Calculated properties

With r²SCAN, we obtain for the 193Ir Mössbauer spectrum of Mg2IrAg2 [I4/mmm] a δIS (Ir, rel. to Ir metal) of -0.33 mm/s.